{"compound": "nitrogen-on-oxygen substitutional defect in InGaZnO4 (amorphous)", "system": "charge +1, as N bonded to an O, with O bonded to Ga at 1.86 Å, Zn at 2.34 Å, and N bonded to Ga at 1.92 Å, Zn at 2.02 Å, Zn at 2.03 Å", "method": "r2SCAN meta-GGA", "remark": "a learned potential made the glass", "R_O-N [angstrom]": 1.515, "harmonic wavenumber of the highest localised defect vibration (host immobilised) [cm-1]": 810, "Bader charge q_Bader of that O [e]": -0.89, "Bader charge q_Bader of that N [e]": -0.87}